Calculated properties

Crystal, System, Theory, Remark, Change in adsorption energy relative to the clean surface (positive = weaker binding) [eV]
Ru(Me-amd)2(CO)2 adsorbed on Ru(0001) precovered with 13.2 Al per nm², "1.59 nm² cell, Me-amd: N,N'-dimethylacetamidinate", RPBE//rev-vdW-DF2, the same calculation in rev-vdW-DF2 missed its lab check on clean surfaces; the search may have missed a lower arrangement of the layer; the clean surface was searched harder than the layer; it binds differently on the clean surface, 1.16